compound, symmetry, system, functional, remark, result
K2MgSiS4, I-42m, -, HSE06, -, computed band gap 4.76 eV
KLu2FeO6, R-3, -, HSE06, -, E_form -2.29 eV/atom
Cr3N2, R-3m, -0.8% [1-100] uniaxial strain, PBEsol+DMFT, -, largest persistent d-electron local moment in the paramagnet 0.291 μB; largest instantaneous d-shell moment m_inst 1.955 μB; quasiparticle mass enhancement 1/Z 1.391
PdSeO4, C2/c, -, WC, -, computed Eg (direct) 1.361 eV
RbY2TlTe4, P-6m2, -, SCAN+rVV10, -, E_form -1.37 eV/atom
BeZn4Te5, I-4m2, -, PBEsol, -, C13 40.56 GPa; C33 76.27 GPa; C44 34.44 GPa; polycrystalline Poisson's ratio ν (Hill average) 0.284; longitudinal wave velocity of the polycrystalline aggregate 3.934 km/s; transverse elastic wave velocity in the polycrystal 2.162 km/s
TiRuRh2, P4/mmm, -, LDA, -, volume per atom 13.4 Å³ per atom
Mg3ZnO4, Cmmm, at 8 GPa, PET-MAD-S 1.6 (machine-learned potential), -, volume per atom 9.0 Å³ per atom
InGaPAs, P3m1, on the lattice of InAlPAs, LDA (VWN), doubtful: the gap is so narrow that the bands may be crossed or inverted, computed band gap 0.09 eV
Sc3Co, P63/mmc, at the lattice parameters of Sc3Sn, r2SCAN+rVV10, -, net spin moment 0.24 μ_B/atom
RbTaSCl4, C2, -, r2SCAN, -, E_form -1.72 eV/atom
La2Pd2GeAs, P-6m2, pressurized to 1 GPa, HSEsol+SOC, -, computed band gap 0.00 eV